{"formula": "Bi₁₆O₂₅", "sg": "I-42m, #121", "xc": "DFT (r2SCAN)", "dE_g/dP [meV/GPa]": 19.5, "theoretical band gap volume deformation potential [eV]": -0.94, "logarithmic volume derivative of the magnetic moment": 0.17, "bulk modulus [GPa]": 48.4}
{"formula": "Co₄MgSi₆", "sg": "I-42m, #121", "xc": "DFT (r2SCAN)", "number of electrons in occupied 3d states per Co atom": 8.1, "cobalt 3d band centre (filled states only, Fermi level at zero) [eV]": -2.62, "number of electrons in occupied 3p states per Si atom": 2.8, "silicon 3p band centre (filled states only, Fermi level at zero) [eV]": -4.51}
{"formula": "Sn₂MnZnO₆", "sg": "R3, #146", "xc": "r²SCAN+U", "incompressibility [GPa]": 162}
{"formula": "In₂Pt₅S₆", "sg": "P2₁/c, #14", "xc": "DFT (r2SCAN)", "average atomic basin volume of platinum from Bader analysis [Å^3]": 20.3, "average atomic basin volume of indium from Bader analysis [Å^3]": 24.9, "average atomic basin volume of sulfur from Bader analysis [Å^3]": 19.6}